First-principles data

With DD-r²SCAN, we obtain for Hf-site Fe (FeHf) in monoclinic HfO2 (total spin moment of 6 μB in the +2 charge state and 5 μB in the +1 charge state) (remark: the same atoms are lower as another defect; the spin is unsure; such values missed their lab check) an effective phonon energy ħΩ in charge state +2, along the +2/+1 configuration coordinate of 28 meV, a Franck–Condon relaxation energy in charge state +1 after a vertical transition from charge state +2 of 1.30 eV, a Huang-Rhys parameter for charge state +1, from the relaxed geometry of charge state +2 of 37, an effective phonon energy ħΩ in charge state +1, along the +2/+1 configuration coordinate of 30 meV and an emission linewidth at 0 K for electron capture by the +2 charge state of 0.54 eV.

Calculations on one In-for-Si substitution 2.7 Å deep in IrSi(011) with Si termination (crystal axes b, a, c in order of increasing length) with rev-vdW-DF2 (remark: this method missed its lab check on pure metals) yield a substitution energy of In for Si (In referenced to gas-phase InH3 minus 3/2 H2, Si to solid Si) of -0.24 eV.

Calculations on the gas-phase dissociative electron attachment e⁻ + TiCl3(NHtBu) → TiCl2(NHtBu) + Cl⁻ with PBE0-D3(BJ)//ωB97X-D3(BJ) (remark: not checked against measurements) yield a thermochemical onset at 0 K of 0.54 eV.

Calculations on (O2)_i in a-Ga2O3 (mean of sites neighboring voids, εF at the CBM, chemical potential set by O2 gas) with HSE06 (relaxed in HSE06) (remark: a learned potential made the glass; not checked against measurements, and a related check on crystals missed; without dispersion) yield a formation energy at charge 0 of 0.89 eV, a formation energy at charge -1 of -0.03 eV and a formation energy at charge -2 of -1.21 eV.

With RPBE on r²SCAN+rVV10 geometries, we obtain for a shorted MIM capacitor with a wurtzite Al0.67Sc0.33N(0001) dielectric and W(110) electrodes (8 cation monolayers, alloy ordered with zigzag chains of the minor cation, misfit taken up by straining the bcc W, atomically abrupt interfaces, no domain walls) (remark: not checked against measurements) an out-of-plane E-field in the film (negative if depolarizing) of 2.8 MV/cm.

Calculations on a-In-Ga-O (In:Ga = 1:2) containing an H_i defect (average over 5 sites with 2 Ga around the site) with HSE06 (remark: a learned potential made the glass; not checked against measurements; in r2SCAN it would probably ionise first at some sites) yield a lowest barrier for a single H hop between metal atoms, charge state -1 of 1.19 eV.

With transition-state theory on rev-vdW-DF2//r²SCAN+rVV10, we obtain for the reaction Mo(MeCp)(CO)2(NO) → O* + C8H7MoNO2* (Mo(MeCp)(CO)2(NO) = dicarbonyl(methylcyclopentadienyl)(nitrosyl)molybdenum) on pristine C54-TiSi2(001) (cell footprint 1.57 nm², gas pressure set to 10 Pa) (remark: this method missed its lab check on sticking probabilities; other bonds change too; the adsorbed molecule has a nearly broken bond; the slab has a lower form) an Arrhenius parameter Ea for the rate constant from the adsorbed state at 250 °C of 0.11 eV and a log10 of the rate constant from the adsorbed state in s⁻¹ at 250 °C of 11.8.

Calculations on an O atom (bonded to 1 In, 2 Ga and 1 Zn; to 1 In and 2 Ga without the defect; 3.53 Å from the defect) at an O vacancy (charge 0; the missing O was bonded to 2 In and 1 Zn; nearest metals In at 1.6 Å, In at 2.3 Å, Ga at 2.8 Å, Zn at 2.9 Å and Ga at 3.4 Å) in a-InGaZnO (In:Ga:Zn = 3:2:1) with r²SCAN (remark: such values missed their lab check; a learned potential made the glass) yield a ¹⁷O NMR quadrupolar coupling parameter C_Q of -2.00 MHz and an electric-field-gradient (EFG) asymmetry η of 0.87.

With harmonic transition-state theory on RPBE//rev-vdW-DF2, we obtain for Al(N(CH3)2)2* + RuCl2(CO)3* → Al(N(CH3)2)2Cl* + RuCl(CO)3* on the Al-terminated RuAl(100) surface (remark: close to its periodic image, so may depend on the cell's size; a lower path, on which other bonds change too, may exist; a lower minimum lies just before the saddle) a log10(kf/s⁻¹) at 200 °C, per site at unit coverages of 7.6, a log10(kf/s⁻¹) at 300 °C, per site at unit coverages of 8.4 and a log10(kf/s⁻¹) at 400 °C, per site at unit coverages of 9.0.

With HSE06 on r²SCAN+rVV10 geometries, we obtain for ZrO2:Ca (Pca2₁, 3.12% cation-site substitution, 1.56% of O sites vacant for charge balance) (film constrained in plane to the (111) net of the polar phase, biaxially strained by +1%, own lowest-energy orientation, alloy modeled by one Zr31CaO63 SQS) (remark: not checked against measurements) a highest occupied state relative to that of the polar Pca2_1 film (anion alignment) of 0.00 eV and an E_CBM − E_CBM(polar Pca21 film), aligned at the anions of 0.00 eV.

Calculations on the Σ9 (114)[1-10] symmetric tilt grain boundary in rock-salt TiC with r²SCAN yield a min. C-C interatomic distance, d_min of 1.40 Å, a shortest C-Ti contact of 2.02 Å and a min. Ti-Ti interatomic distance, d_min of 2.85 Å.

Calculations on di-sec-butylamine adsorbed on α-cristobalite SiO2(101) with 4.9 single silanols per nm² (molecular adsorption, coverage 0.61 nm⁻²) with ωB97M-V//r²SCAN+rVV10 (remark: the same calculation in r2SCAN+rVV10 missed its lab check) yield an Ead (negative values indicate attraction to the surface) of -1.06 eV.

Calculations on a substitutional nitrogen impurity (N_O) in amorphous In-Ga-Zn-O of composition In:Ga:Zn = 2:1:2 (q = -1, nitride configuration, d(N–Ga) = 1.88 Å, d(N–In) = 2.16, 2.18, 2.21 Å) with r²SCAN (remark: a learned potential made the glass) yield a highest harmonic vibrational frequency of the defect atoms (host fixed) of 646 cm^-1 and an AIM charge q(N) of that atom of -1.53 e.

Calculations on CH3C(C)C(C)CH3 on CsCl-type RuSi(110) terminated by both Ru and Si with rev-vdW-DF2 (remark: this method missed its lab check) yield a formation energy referenced to gas-phase CH4 and H2 of 6.13 eV.

With HISS, we obtain for a near-interface Si dangling bond with three Si back-bonds at HfO2/Si(001) (0.6 Å into the Si from interface 1, the upper (001) face of Si against HfO2, total charge 0, reaction: Si• + H2O → Si-OH + H) (remark: one path at one site in one model; the released atom ends up bonded, not free; an end point may not be fully relaxed; more than one step, with one saddle converged; not checked against measurements) an activation energy of the forward reaction of 1.62 eV and a backward barrier of 1.20 eV.

Calculations on N on O's site in amorphous InGaZnO4 of low density (5.24 g/cm³) (at an O site originally bonded to Zn at 1.86 Å, Zn at 1.89 Å, In at 2.05 Å, Fermi level at the conduction band minimum, against ½N2 and ½O2) with HSE06 (remark: a learned potential made the glass; not checked against measurements, and a related check on crystals missed; a single hole may be bound too weakly; one site in one model) yield a formation energy at charge 0 of 4.34 eV.

Calculations on the elementary step CH3CHC* + * → CH2CHC* + H* on TaSi2(10-12) with Si termination with rev-vdW-DF2 (remark: not checked against measurements; the surface itself rearranges) yield a reaction energy for separately adsorbed reactants and products of -0.03 eV.

With HSE06 on r²SCAN geometries, we obtain for an O atom (bonded to 1 In and 2 Ga; 3.15 Å from the defect) at an O vacancy holding two H (charge +2; as one H on metal and a hydroxyl; the missing O was bonded to 2 In and 1 Ga; nearest metals Ga at 1.9 Å, In at 2.1 Å, In at 2.2 Å, Ga at 3.2 Å and Ga at 3.2 Å) in amorphous In-Ga-Zn oxide (In:Ga:Zn = 1:3:2) (remark: such values missed their lab check; a learned potential made the glass) a ¹⁷O NMR quadrupolar coupling parameter C_Q of 5.77 MHz.

Calculations on the gas-phase reaction InMe(NMe2)2 → InMe(NMe2) + NMe2 with r²SCAN-D4//PBE0-D3(BJ) (remark: not checked against measurements) yield a bond dissociation enthalpy, ΔH_298 of 210.6 kJ/mol.

With rev-vdW-DF2, we obtain for the surface reaction Ta(CH3C(CH2)CH3)F4(ads) → TaF4(ads) + CH3C(CH2)CH3(ads) on Al-terminated Al3Ta(110) (remark: this method puts whole depositions too far uphill) a reaction energy for separately adsorbed reactants and products of 0.07 eV.

With ωB97M-V//ωB97X-D3(BJ), we obtain for the electron-impact fragmentation of Ru(CO)(PH3) gas into the anion Ru(PH3)⁻ and the cation CO⁺ (remark: not checked against measurements; unsure, as CCSD(T) disagrees; a ground state's spin is unsure; spin-contaminated) a thermochemical onset at 0 K of 15.69 eV.

Calculations on the Σ3 (110) twist grain boundary in rock-salt HfN with r²SCAN (remark: not checked against measurements) yield an ideal work of separation of 3.30 J/m2.

With RPBE//rev-vdW-DF2, we obtain for the reaction (Cp)* → cyclo[CCHCHCHCH]* + H* on Al/Ni-terminated NiAl(110) (remark: not checked against measurements) a reaction energy for separately adsorbed reactants and products of 0.35 eV.

Calculations on the reaction SiI* + H* → HI* + Si* on Si-terminated NbSi2(10-12) with optB88-vdW//rev-vdW-DF2 (remark: not checked against measurements; a pose with a barely broken bond is lower) yield a reaction energy for separately adsorbed reactants and products of 1.45 eV.